Crystal  Space group  Functional  Result  measured
Hf3ZrN4O2  Amm2, No. 38  hybrid DFT (HSE06)  crystallographic density Dx 6.896 g/cm^3; nearest-neighbor distance averaged over all atoms 2.015 Å; a 5.626 Å; lattice parameter b 5.626 Å; cell length c 10.88 Å; mean interatomic distance between zirconium and its 5 nearest neighbouring atoms 2.110 Å  -
Cd3Y3Au2Ag  P-62m, No. 189  DFT (r2SCAN)  crystallographic density Dx 9.016 g/cm^3; nearest-neighbor distance averaged over all atoms 2.905 Å; a 7.717 Å; cell length c 3.949 Å; mean interatomic distance between cadmium and its 12 nearest neighbouring atoms 3.196 Å  -
Nb3W6TaMo2  Immm, No. 71  DFT (r2SCAN)  crystallographic density Dx 14.78 g/cm^3; nearest-neighbor distance averaged over all atoms 2.759 Å; a 4.521 Å; lattice parameter b 9.085 Å; cell length c 9.599 Å; mean interatomic distance between molybdenum and its 8 nearest neighbouring atoms 2.760 Å  -
Cs3K2NaP3H3  R3  hybrid DFT (HSE06)  crystallographic density Dx 2.667 g/cm^3; nearest-neighbor distance averaged over all atoms 2.322 Å; a 9.350 Å; cell length c 14.70 Å; mean interatomic distance between sodium and its 6 nearest neighbouring atoms 3.161 Å; mean interatomic distance between potassium and its 6 nearest neighbouring atoms 3.257 Å  -
YSc3O6  Pmn21, No. 31  DFT (r2SCAN)  crystallographic density Dx 4.801 g/cm^3; nearest-neighbor distance averaged over all atoms 2.123 Å; a 3.118 Å; lattice parameter b 5.728 Å; cell length c 12.38 Å; mean interatomic distance between scandium and its 7 nearest neighbouring atoms 2.250 Å  -
HfZrIr6B  F-43m  DFT (r2SCAN)  crystallographic density Dx 18.14 g/cm^3; nearest-neighbor distance averaged over all atoms 2.252 Å; a 8.067 Å; mean interatomic distance between zirconium and its 12 nearest neighbouring atoms 2.853 Å; mean interatomic distance between hafnium and its 12 nearest neighbouring atoms 2.853 Å  -
CdMg5O6  Cm, No. 8  DFT (r2SCAN)  crystallographic density Dx 3.654 g/cm^3; nearest-neighbor distance averaged over all atoms 1.980 Å; a 11.94 Å; lattice parameter b 3.310 Å; cell length c 7.795 Å; interaxial angle β in the conventional cell 103.1 deg  -
NbMoW2  Imm2, No. 44  DFT (r2SCAN)  crystallographic density Dx 14.20 g/cm^3; nearest-neighbor distance averaged over all atoms 2.750 Å; a 3.192 Å; lattice parameter b 4.520 Å; cell length c 18.05 Å; mean interatomic distance between molybdenum and its 8 nearest neighbouring atoms 2.765 Å  -
Sc6Si2GeBr6  C2/m  r²SCAN+D3(BJ)  crystallographic density Dx 3.990 g/cm^3; nearest-neighbor distance averaged over all atoms 2.719 Å; a 6.639 Å; lattice parameter b 11.50 Å; cell length c 9.826 Å; interaxial angle β in the conventional cell 103.0 deg  -
Ta3TiCu6Ga2  Cm, No. 8  DFT (r2SCAN)  crystallographic density Dx 10.79 g/cm^3; nearest-neighbor distance averaged over all atoms 2.662 Å; a 7.498 Å; lattice parameter b 7.650 Å; cell length c 6.253 Å; interaxial angle β in the conventional cell 107.5 deg  -
Hf2TiRu4Al  Pmmm, No. 47  DFT (r2SCAN)  crystallographic density Dx 11.28 g/cm^3; nearest-neighbor distance averaged over all atoms 2.691 Å; a 3.160 Å; lattice parameter b 4.404 Å; cell length c 8.845 Å; mean interatomic distance between hafnium and its 8 nearest neighbouring atoms 2.715 Å  -
Ta3Nb3Co4Cu2  I4/mmm  DFT (r2SCAN)  crystallographic density Dx 11.56 g/cm^3; nearest-neighbor distance averaged over all atoms 2.656 Å; a 3.908 Å; cell length c 22.27 Å; mean interatomic distance between tantalum and its 12 nearest neighbouring atoms 2.719 Å; mean interatomic distance between niobium and its 12 nearest neighbouring atoms 2.718 Å  -
Li2Mn3Te4  Cm, No. 8  DFT-PBEsol  crystallographic density Dx 5.044 g/cm^3; nearest-neighbor distance averaged over all atoms 2.699 Å; a 15.98 Å; lattice parameter b 4.275 Å; cell length c 7.460 Å; interaxial angle β in the conventional cell 117.1 deg  -
Cd6ZnHgS6Te2  P1  hybrid DFT (HSE06)  crystallographic density Dx 5.316 g/cm^3; nearest-neighbor distance averaged over all atoms 2.536 Å; a 8.146 Å; lattice parameter b 8.167 Å; cell length c 8.472 Å; mean interatomic distance between zinc and its 4 nearest neighbouring atoms 2.474 Å  -
NbTe4  P4/mcc, No. 124  DFT (r2SCAN)  crystallographic density Dx 6.631 g/cm^3; nearest-neighbor distance averaged over all atoms 2.900 Å; a 6.599 Å; cell length c 6.938 Å; mean interatomic distance between niobium and its 8 nearest neighbouring atoms 2.900 Å  a = 6.499, c = 6.837 Å (tP10 subcell, subcell of the true structure)
ZrTa5NiGe2  Amm2, No. 38  DFT (r2SCAN)  crystallographic density Dx 13.06 g/cm^3; nearest-neighbor distance averaged over all atoms 2.622 Å; a 3.485 Å; lattice parameter b 12.30 Å; cell length c 7.120 Å; mean interatomic distance between zirconium and its 2 nearest neighbouring atoms 2.512 Å  -